{"compound": "monolayer GeS (SnS type)", "system": "uniaxial strain ε = +2% (zigzag), other in-plane axis fixed, optimized from a polar initial guess", "method": "r2SCAN+rVV10", "remark": "not checked against measurements", "in-plane 2D stress along armchair (negative if compressive) [N/m]": 0.36, "σ_zigzag (2D, tension positive) [N/m]": 1.00}
{"compound": "H_i in a-In-Ga-Zn-O (In:Ga:Zn = 4:2:3)", "method": "DFT-HSE06", "remark": "a learned potential made the glass; not checked against measurements; the RPA puts such levels lower in energy", "standard deviation over sites of the (+1/-1) transition level (only hydride configurations counted for charge -1) [eV]": 0.21}
{"compound": "the gas-phase dissociative electron attachment e⁻ + MoH2Cl4 → MoHCl4⁻ + H", "method": "r2SCAN-D4//ωB97X-D3(BJ)", "remark": "not checked against measurements; the neutral has a lower form", "0 K thermochemical limit for the reaction [eV]": -1.76}
{"compound": "OH/NH-terminated β-Si₃N₄(0001) with 6.0 OH nm⁻² and 6.0 NH nm⁻²", "system": "C atom (in C8H25HfN4; bonded to 3 H and N; C-N 1.48 Å; one of 2 alike) of reacted Hf(NMe2)4 (turned into C8H25HfN4 (with H from the slab, on O)), surface coverage 0.67 nm⁻²", "method": "r2SCAN+rVV10", "remark": "the surface is metastable, as it has a lower form; other products may be lower", "r(C-H) [angstrom]": 1.09, "height relative to the topmost heavy atom of the surface before adsorption [angstrom]": 2.4}
{"compound": "α-cristobalite SiO₂(101) surface with 4.9 single silanol groups per nm²", "system": "N atom (in Cl2H2NZr; bonded to 2 H and Zr; accepting an H bond from O) of the adsorbed product of the step O-ZrCl3* + NH3 → O-ZrCl2(NH2)* + HCl (earlier: ZrCl4 binds at O-H and loses Cl as HCl), surface coverage 0.61 nm⁻²", "method": "PBEsol ΔSCF on r2SCAN+rVV10 geometries", "remark": "not checked against measurements; the product may have lower forms", "EB(N 1s) − EB(N 1s of N bonded to 3 H in gas-phase NH₃) [eV]": -1.63}
{"compound": "SiOH(ads) on Mo₅Si₃(110) with Si termination", "method": "rev-vdW-DF2", "remark": "this method missed its lab check", "formation energy w.r.t. H₂O(g) + SiH₄(g) + H₂(g) [eV]": -1.38}
{"compound": "C40 niobium disilicide", "system": "r²SCAN geometry", "method": "r2SCAN + Boltzmann transport with a constant relaxation time", "remark": "this method missed its lab check on Hall coefficients for a constant mean free path; the mean Hall coefficient's sign depends on the scattering that is assumed", "295 K ordinary Hall coeff. (low field, B along a, − for electrons, + for holes) [×10⁻¹⁰ m³/C]": -2.08, "normal Hall coefficient at 295 K in a weak magnetic field parallel to c (negative for n-type conduction) [×10⁻¹⁰ m³/C]": 3.05, "orientationally averaged weak-field ordinary Hall coefficient at 295 K [×10⁻¹⁰ m³/C]": -0.372}
{"compound": "atomic Zn adsorbed on W(110)", "method": "rev-vdW-DF2", "remark": "this method missed its lab check", "adsorbate binding energy (negative = attractive) [eV]": -1.50, "formation energy, Zn(s) reference [eV]": -0.40}